Calculated properties

O6 Pb1 Sr2 Ti1 (space group Fm3̄m) / DFT (PBEsol) / conduction-band effective mass: 0.38 mₑ
In2PSb (space group P3m1), +1% biaxial strain in the (11-20) plane / SCAN (remark: doubtful: the k-mesh, or the interpolation on it, may be too coarse) / N(E) within ~0.2 eV of E_F: 0.045 states/eV per atom
Re1 Rh1 (space group P4/mmm), +2% uniaxial strain along [110] / DFT-LDA / N(E) within ~0.2 eV of E_F: 0.992 states/eV per atom / average Fermi velocity: 4.939 10⁵ m/s
As1 Bi3 Nb2 Ta2 (space group C2), +2% biaxial strain in the (001) plane, other dimensions held / DFT (PBE) / N(E) within ~0.2 eV of E_F: 0.291 states/eV per atom